At the DFT-r2SCAN level, Ni₉PtFeMn in P4mm shows a magnetic moment of 1.1 μB/atom.